indium titanate (Pnma), chlorine replacing oxygen (Cl_O), 4c site (0.37, 0.25, 0.15) by HSE06 → (+/0) CTL above the VBM 3.69 eV, donor ionization energy (+/0) 0.00 eV
(201)-oriented Nb₅SnSe₈ surface (C2/m), terminated by a half-occupied layer of Sn, with Se beneath by r²SCAN → E_surf 0.67 J/m²